Calculated properties

crystal, space group, case, method, relative volume variation [%]
ordered Hf0.75Ti0.25S2, "I-42m, No. 121", at p = 6 GPa, DFT-PBEsol, -5.223